Compound  Case  Functional  Remark  Vertical level above valence band of InAs (charge +1 to +2) [eV]  Relaxation energy after the vertical transition (charge +1 to +2) [eV]  Mass-weighted displacement ΔQ between the charge states (+2/+1) [amu^½ Å]
In-for-As substitution near the interface of HfO2 with In-terminated InAs(001)  1.1 Å into the InAs from interface 2, the lower cation-terminated (001) face of InAs against HfO2, at a site bonded to 4 In  hybrid DFT (HSE06)  one site in one model; one charge is only metastable; includes a wider rearrangement of the stack; not converged with the cell's size; its depth differs with its charge; this method missed its lab check; includes rebonding  -0.21  0.76  48.3